First-principles data

1. Mg2FeTiO6 (space group R3): DFT (PBE) net magnetization 0.20 Bohr magnetons per atom